Simulation summary

With HSE06-D3//r2SCAN+rVV10, we obtain for AlMe3 adsorbed on bare amorphous Al2O3 (molecularly adsorbed at 0.90 per nm²) (remark: not checked against measurements; one small patch, and a learned potential made the glass; at best metastable, as a reacted form is lower in r2SCAN+rVV10) a ΔE_ads relative to ½ Al2(CH3)6(g) of -2.16 eV.

With LAK on r2SCAN geometries, we obtain for an O atom (bonded to 1 In, 1 Ga and 1 Zn at 1.84 to 2.05 Å) in amorphous In-Ga-Zn oxide (In:Ga:Zn = 1:2:1) (defect-free, quenched sample 2) (remark: such values missed their lab check; a learned potential made the glass) a ¹⁷O quadrupole coupling C_Q (eQV_zz/h) of 5.31 MHz.

Calculations on WCl5 adsorbed on a full inhibitor layer of acetic acid (bound by AcOH + OH* → C2H3O2* + H2O; 3.4 per nm²) on amorphous SiO2 with 4.1 OH per nm² (1.45 nm² cell) with transition-state theory on rev-vdW-DF2//r2SCAN+rVV10 (remark: not checked against measurements; one patch of a glass that a learned potential made; the slab has a lower form; with estimated vibrations) yield an activation energy of non-dissociative desorption at 400 °C (Arrhenius) of 1.00 eV, a base-10 logarithm of the rate constant for desorption of the intact molecule in s⁻¹ at 250 °C of 7.6, a base-10 logarithm of the rate constant for desorption of the intact molecule in s⁻¹ at 400 °C of 9.8 and a base-10 logarithm of the rate constant for desorption of the intact molecule in s⁻¹ at 550 °C of 11.1.

With ωB97X-D3(BJ), we obtain for gaseous Hf(OEt)⁺ (singlet, cation of: ethoxohafnium) a Hf–O distance of 1.790 Å.